Calculated properties

We ran r2SCAN+rVV10 with PBEsol's Born charges and ε∞ on a coherent, periodic multilayer of rock-salt-type MgO and CaO with layers parallel to (110) (3 and 1 cation planes in turn, stress-free, space group Pmmm, pseudocubic axes a ≤ b, single domain at 0 K and fixed strain) (remark: not checked against measurements; r2SCAN+rVV10 misses the rise in permittivity seen in real (Be,Mg)O films) and found that its relative permittivity perpendicular to the layers, evaluated between ±1 MV/cm is 12.7, its dielectric polarisation induced along the layer normal by a 1 MV cm⁻¹ field is 1.03 μC/cm² and its stored energy density at an out-of-plane field of 1 MV/cm is 0.53 J/cm³. When rutile TiO<sub>2</sub>–ZrO<sub>2</sub> with (001) superlattice ordering (1 and 3 cation planes in turn, stress-free, space group Cmmm, the ideal rutile cell's axes a ≤ b, single domain at 0 K and fixed strain) is calculated with r2SCAN+rVV10 with PBEsol's Born charges and ε∞ (remark: this method missed its lab check; undoped rutile TiO2 comes out much too soft), the relative permittivity perpendicular to the layers, evaluated between ±1 MV/cm is 76.3, the dielectric polarisation induced along the layer normal by a 1 MV cm⁻¹ field is 6.67 μC/cm² and the stored energy density at an out-of-plane field of 1 MV/cm is 3.26 J/cm³. We ran DFT (PBEsol) on perovskite SrHfO<sub>3</sub> with 2 Al substituting for Hf and 1 O vacancy per 8 formula units (lowest arrangement found, stress-free, space group Amm2, pseudocubic axes a ≤ b ≤ c, single domain at 0 K and fixed strain) (remark: not checked against measurements) and found that its ε<sub>r</sub> along c between E = −1 and +1 MV/cm is 31.0, its induced dipole moment per unit volume along c in a 1 MV/cm field is 2.66 μC/cm² and its volumetric capacitive energy density at 1 MV cm⁻¹ along c is 1.33 J/cm³. When perovskite-type LaScO<sub>3</sub> ((001) film, +2% epitaxial strain, P21/m phase, pseudocubic a ≤ b, monodomain, at constant strain and T = 0 K) is calculated with DFT (PBEsol) (remark: not checked against measurements), the large-signal ε<sub>r</sub> (E ⊥ film plane, ±1 MV/cm) is 29.7, the change in out-of-plane polarization from 0 to 1 MV/cm is 2.54 μC/cm² and the energy density ∫E dP on charging to 1 MV/cm along the surface normal is 1.27 J/cm³. When a coherent, periodic multilayer of rock-salt-type MgO and CaO with layers parallel to (110) (1 and 1 cation planes in turn, stress-free, space group P4/mmm, pseudocubic axes a ≤ b, single domain at 0 K and fixed strain) is calculated with r2SCAN+rVV10 with PBEsol's Born charges and ε∞ (remark: not checked against measurements; r2SCAN+rVV10 misses the rise in permittivity seen in real (Be,Mg)O films), the relative permittivity perpendicular to the layers, evaluated between ±1 MV/cm is 36.8, the dielectric polarisation induced along the layer normal by a 1 MV cm⁻¹ field is 3.17 μC/cm² and the stored energy density at an out-of-plane field of 1 MV/cm is 1.59 J/cm³. We ran DFT (LDA) on rutile TiO<sub>2</sub> with 4 Ti replaced by Al and 2 oxygen vacancies in a supercell of 12 formula units (one quasi-random cell, stress-free, space group Pm, the ideal rutile cell's axes a ≤ b, single domain at 0 K and fixed strain) (remark: the same calculation in r2SCAN+rVV10 missed its lab check; undoped rutile TiO2 comes out much too soft) and found that its relative permittivity ε<sub>r</sub> in the b direction from the D–E chord between ±1 MV/cm is 36.7, its ΔP<sub>b</sub> at 1 MV/cm (stiffer polarity) is 3.15 μC/cm², its W<sub>st</sub> (1 MV/cm, E ∥ b, stiffer sense) is 1.56 J/cm³, its P<sub>ind</sub> along b at 1 MV/cm (softer field polarity) is 3.17 μC/cm² and its charged energy density for a b-axis field of 1 MV/cm with the dielectrically softer polarity is 1.57 J/cm³. When perovskite SrTiO<sub>3</sub> with 4 Sr replaced by La and 4 Ti by Sc in a supercell of 8 formula units (one stress-free quasi-random supercell, space group: P1, pseudocubic axes: a ≤ b ≤ c, single domain, temperature: 0 K, strain: fixed) is calculated with DFT (LDA) (remark: the same calculation in r2SCAN+rVV10 missed its lab check; seems to include a switch that may be irreversible; the cell is polar, so this may be a frozen ferroelectric's response; omits the quantum motion that keeps real SrTiO3 non-polar), the relative permittivity ε<sub>r</sub> in the b direction from the D–E chord between ±1 MV/cm is 84.6, the ΔP<sub>b</sub> at 1 MV/cm (stiffer polarity) is 4.62 μC/cm², the W<sub>st</sub> (1 MV/cm, E ∥ b, stiffer sense) is 2.15 J/cm³, the P<sub>ind</sub> along b at 1 MV/cm (softer field polarity) is 10.19 μC/cm² and the charged energy density for a b-axis field of 1 MV/cm with the dielectrically softer polarity is 4.38 J/cm³. When perovskite SrTiO<sub>3</sub> with 4 Sr replaced by Ca in a supercell of 8 formula units (one quasi-random cell, (001) film at -2% biaxial strain, space group P42mc, pseudocubic axes a ≤ b, single domain at 0 K and fixed strain) is calculated with r2SCAN+rVV10 with PBEsol's Born charges and ε∞ (remark: this method missed its lab check; the perovskite cell's tilts and polarity may come from its cation order; for one orientation of the dopants; the cell is polar, so this may be a frozen ferroelectric's response; omits the quantum motion that keeps real SrTiO3 non-polar), the large-signal ε<sub>r</sub> (E ⊥ film plane, ±1 MV/cm) is 36.6, the induced out-of-plane polarisation at a field of 1 MV/cm, in the stiffer sense is 2.99 μC/cm² and the out-of-plane W<sub>st</sub> at 1 MV/cm (stiffer field polarity) is 1.50 J/cm³. When rutile-structured TiO<sub>2</sub> with 2 scandium substituted for titanium and 1 missing oxygen atom per 8 formula units (most stable configuration found, (001)-oriented film, 0% in-plane biaxial strain, Imm2 symmetry, axes of the ideal rutile cell (a ≤ b), monodomain at 0 K and fixed strain) is calculated with r2SCAN+rVV10 with PBEsol's Born charges and ε∞ (remark: this method missed its lab check; undoped rutile TiO2 comes out much too soft), the large-signal ε<sub>r</sub> (E ⊥ film plane, ±1 MV/cm) is 39.2, the change in out-of-plane polarization from 0 to 1 MV/cm is 3.38 μC/cm² and the energy density ∫E dP on charging to 1 MV/cm along the surface normal is 1.69 J/cm³. When a (001)-oriented SrTiO<sub>3</sub>/CaZrO<sub>3</sub> perovskite superlattice (1 and 1 cation planes in turn, stress-free, space group Pc, pseudocubic axes a ≤ b, single domain at 0 K and fixed strain) is calculated with DFT (PBEsol) (remark: the same calculation in r2SCAN+rVV10 missed its lab check; the cell is polar, so this may be a frozen ferroelectric's response; omits the quantum motion that keeps real SrTiO3 non-polar), the relative permittivity perpendicular to the layers, evaluated between ±1 MV/cm is 85.4, the polarization induced by 1 MV/cm (normal to the layers, in the stiffer sense) is 6.71 μC/cm², the energy density stored at 1 MV/cm (normal to the layers, in the stiffer sense) is 3.25 J/cm³, the polarization induced by 1 MV/cm (normal to the layers, in the softer sense) is 8.23 μC/cm² and the energy density stored at 1 MV/cm (normal to the layers, in the softer sense) is 4.27 J/cm³. We ran r2SCAN+rVV10 with PBEsol's Born charges and ε∞ on rutile TiO<sub>2</sub>–ZrO<sub>2</sub> with (100) superlattice ordering (2 and 2 cation planes in turn, stress-free, space group Pc, the ideal rutile cell's axes, single domain at 0 K and fixed strain) (remark: this method missed its lab check; the cell is polar, so this may be a frozen ferroelectric's response; undoped rutile TiO2 comes out much too soft) and found that its relative permittivity perpendicular to the layers, evaluated between ±1 MV/cm is 43.8, its dielectric polarisation induced along the layer normal by a 1 MV cm⁻¹ field is 3.79 μC/cm² and its stored energy density at an out-of-plane field of 1 MV/cm is 1.88 J/cm³. When a (111) superlattice of perovskite SrTiO3 and LaAlO3 (1 and 1 cation planes in turn, stress-free, space group I-4, pseudocubic axes a ≤ b ≤ c, single domain at 0 K and fixed strain) is calculated with r2SCAN+rVV10 with PBEsol's Born charges and ε∞ (remark: this method missed its lab check; its symmetry isn't settled; omits the quantum motion that keeps real SrTiO3 non-polar), the relative permittivity perpendicular to the layers, evaluated between ±1 MV/cm is 44.9, the polarization induced by 1 MV/cm (normal to the layers, in the stiffer sense) is 3.80 μC/cm², the energy density stored at 1 MV/cm (normal to the layers, in the stiffer sense) is 1.73 J/cm³, the polarization induced by 1 MV/cm (normal to the layers, in the softer sense) is 3.98 μC/cm² and the energy density stored at 1 MV/cm (normal to the layers, in the softer sense) is 1.78 J/cm³. When a rock-salt MgO supercell with 8 of its 16 Mg atoms replaced by Sr (one stress-free quasi-random supercell, space group: P1, pseudocubic axes: a ≤ b ≤ c, single domain, temperature: 0 K, strain: fixed) is calculated with DFT (PBEsol) (remark: not checked against measurements; r2SCAN+rVV10 misses the rise in permittivity seen in real (Be,Mg)O films), the relative permittivity ε<sub>r</sub> in the b direction from the D–E chord between ±1 MV/cm is 15.9, the ΔP<sub>b</sub> at 1 MV/cm (stiffer polarity) is 1.30 μC/cm², the W<sub>st</sub> (1 MV/cm, E ∥ b, stiffer sense) is 0.65 J/cm³, the P<sub>ind</sub> along b at 1 MV/cm (softer field polarity) is 1.34 μC/cm² and the charged energy density for a b-axis field of 1 MV/cm with the dielectrically softer polarity is 0.67 J/cm³. When nonstoichiometric perovskite SrHfO<sub>3</sub> missing 1 Sr and 1 O per 8-formula-unit supercell (minimum-energy configuration among those sampled, fully optimized, Pm symmetry, a ≤ b ≤ c in pseudocubic notation, monodomain, clamped-cell response at 0 K) is calculated with r2SCAN+rVV10 with PBEsol's Born charges and ε∞ (remark: not checked against measurements), the ε<sub>r</sub> along c between E = −1 and +1 MV/cm is 24.2, the induced dipole moment per unit volume along c in a 1 MV/cm field is 2.06 μC/cm² and the volumetric capacitive energy density at 1 MV cm⁻¹ along c is 1.02 J/cm³. When rutile TiO2 with 1 Al for Ti and 1 interstitial H in 8 formula units (lowest arrangement found, (110) film clamped to the lattice of MoO2, space group P1, the ideal rutile cell's axes a ≤ b, single domain at 0 K and fixed strain) is calculated with DFT (PBEsol) (remark: the same calculation in r2SCAN+rVV10 missed its lab check; undoped rutile TiO2 comes out much too soft), the large-signal ε<sub>r</sub> (E ⊥ film plane, ±1 MV/cm) is 54.8, the induced out-of-plane polarisation at a field of 1 MV/cm, in the stiffer sense is 4.29 μC/cm² and the out-of-plane W<sub>st</sub> at 1 MV/cm (stiffer field polarity) is 2.08 J/cm³. We ran DFT (LDA) on perovskite CaTiO<sub>3</sub> with 1 Ti replaced by Y and 1 O by F in a supercell of 8 formula units (0 K clamped monodomain response, lowest-energy atomic arrangement found, zero-stress geometry in P1, axes a<sub>pc</sub> ≤ b<sub>pc</sub> ≤ c<sub>pc</sub>) (remark: the same calculation in r2SCAN+rVV10 missed its lab check; the field probably drives it into or near another form; the cell is polar, so this may be a frozen ferroelectric's response; r2SCAN+rVV10 overestimates undoped CaTiO3's permittivity) and found that its relative permittivity ε<sub>r</sub> in the b direction from the D–E chord between ±1 MV/cm is 126, its ΔP<sub>b</sub> at 1 MV/cm (stiffer polarity) is 5.67 μC/cm², its W<sub>st</sub> (1 MV/cm, E ∥ b, stiffer sense) is 2.61 J/cm³, its P<sub>ind</sub> along b at 1 MV/cm (softer field polarity) is 16.40 μC/cm² and its charged energy density for a b-axis field of 1 MV/cm with the dielectrically softer polarity is 8.38 J/cm³. We ran DFT (LDA) on anatase TiO2 with 2 Ga for Ti and 2 Sb for Ti in 8 formula units (lowest arrangement found, stress-free, space group P2, the ideal anatase cell's axes a ≤ b, single domain at 0 K and fixed strain) (remark: the same calculation in r2SCAN+rVV10 missed its lab check) and found that its relative permittivity ε<sub>r</sub> in the b direction from the D–E chord between ±1 MV/cm is 19.9, its b-axis polarization induced by an electric field of 1 MV/cm is 1.67 μC/cm² and its stored energy density U under an electric field of 1 MV/cm along b is 0.84 J/cm³. We ran r2SCAN+rVV10 with PBEsol's Born charges and ε∞ on the Ruddlesden–Popper (RP) compound Sr<sub>5</sub>Ti<sub>4</sub>O<sub>13</sub> ((001) film at +2% biaxial strain, space group Cmc21, the ideal Ruddlesden-Popper cell's axes a ≤ b, single domain at 0 K and fixed strain) (remark: this method missed its lab check; the cell is polar, so this may be a frozen ferroelectric's response) and found that its large-signal ε<sub>r</sub> (E ⊥ film plane, ±1 MV/cm) is 34.6, its change in out-of-plane polarization from 0 to 1 MV/cm is 2.97 μC/cm² and its energy density ∫E dP on charging to 1 MV/cm along the surface normal is 1.48 J/cm³. We ran r2SCAN+rVV10 with PBEsol's Born charges and ε∞ on perovskite SrTiO<sub>3</sub> with 2 Ga substituting for Ti and 1 O vacancy per 8 formula units (lowest arrangement found, stress-free, space group Pmm2, pseudocubic axes a ≤ b ≤ c, single domain at 0 K and fixed strain) (remark: this method missed its lab check; the cell is polar, so this may be a frozen ferroelectric's response; its symmetry isn't settled; omits the quantum motion that keeps real SrTiO3 non-polar) and found that its ε<sub>r</sub> along c between E = −1 and +1 MV/cm is 163, its induced dipole moment per unit volume along c in a 1 MV/cm field is 14.38 μC/cm² and its volumetric capacitive energy density at 1 MV cm⁻¹ along c is 4.88 J/cm³. We ran r2SCAN+rVV10 with PBEsol's Born charges and ε∞ on rutile TiO<sub>2</sub>–HfO<sub>2</sub> with (100) superlattice ordering (5 and 1 cation planes in turn, stress-free, space group P2, the ideal rutile cell's axes, single domain at 0 K and fixed strain) (remark: this method missed its lab check; the rutile cell can't hold a distortion that may lower it; functionals disagree on whether it's polar; the cell is polar, so this may be a frozen ferroelectric's response; undoped rutile TiO2 comes out much too soft) and found that its relative permittivity perpendicular to the layers, evaluated between ±1 MV/cm is 105, its dielectric polarisation induced along the layer normal by a 1 MV cm⁻¹ field is 9.19 μC/cm² and its stored energy density at an out-of-plane field of 1 MV/cm is 4.60 J/cm³. We ran r2SCAN+rVV10 with PBEsol's Born charges and ε∞ on perovskite-type SrSnO<sub>3</sub> (film orientation: (111), biaxial strain: +2%, SG: P21/c, axes: pseudocubic a ≤ b ≤ c, T: 0 K, single domain, constant strain) (remark: not checked against measurements) and found that its large-signal ε<sub>r</sub> (E ⊥ film plane, ±1 MV/cm) is 15.5, its change in out-of-plane polarization from 0 to 1 MV/cm is 1.28 μC/cm² and its energy density ∫E dP on charging to 1 MV/cm along the surface normal is 0.65 J/cm³. We ran DFT (PBEsol) on perovskite SrTiO<sub>3</sub> with 1 Sr replaced by La and 1 Ti by Al in a supercell of 4 formula units (lowest arrangement found, (001) film clamped to the lattice of LaNiO3, space group P2, pseudocubic axes a ≤ b, single domain at 0 K and fixed strain) (remark: the same calculation in r2SCAN+rVV10 missed its lab check; for one orientation of the dopants; omits the quantum motion that keeps real SrTiO3 non-polar) and found that its large-signal ε<sub>r</sub> (E ⊥ film plane, ±1 MV/cm) is 79.8, its induced out-of-plane polarisation at a field of 1 MV/cm, in the stiffer sense is 6.87 μC/cm² and its out-of-plane W<sub>st</sub> at 1 MV/cm (stiffer field polarity) is 3.30 J/cm³. When Ruddlesden-Popper Sr<sub>2</sub>TiO<sub>4</sub> with 2 Ti replaced by Zr per 4 formula units (lowest arrangement found, stress-free, space group P21/c, the ideal Ruddlesden-Popper cell's axes a ≤ b, single domain at 0 K and fixed strain) is calculated with DFT (PBEsol) (remark: the same calculation in r2SCAN+rVV10 missed its lab check), the relative permittivity ε<sub>r</sub> in the b direction from the D–E chord between ±1 MV/cm is 41.1, the b-axis polarization induced by an electric field of 1 MV/cm is 3.55 μC/cm² and the stored energy density U under an electric field of 1 MV/cm along b is 1.77 J/cm³. We ran DFT (PBEsol) on perovskite KNbO3 ((001) film at 0% biaxial strain, space group R3m, pseudocubic axes a ≤ b, single domain at 0 K and fixed strain) (remark: the same calculation in r2SCAN+rVV10 missed its lab check; the cell is polar, so this may be a frozen ferroelectric's response) and found that its large-signal ε<sub>r</sub> (E ⊥ film plane, ±1 MV/cm) is 48.6, its induced out-of-plane polarisation at a field of 1 MV/cm, in the stiffer sense is 3.41 μC/cm² and its out-of-plane W<sub>st</sub> at 1 MV/cm (stiffer field polarity) is 1.63 J/cm³.